DFT results

## Fe2RhPd (No. 123)
HSE12 results
density of electronic states g(E) within roughly 0.4 eV on either side of the Fermi level: 0.357 states/eV per atom
max. atomic spin moment m_s: 3.734 μB

## Ba2Ir3O9 (I23), Co substituting for Ir, 1 in 6
PBEsol+U results
density of electronic states g(E) within roughly 0.4 eV on either side of the Fermi level: 0.623 states/eV per atom
spin polarization near the Fermi level: 10.52 %
net spin magnetization integrated over the cell: 1.328 μB
max. atomic spin moment m_s: 2.787 μB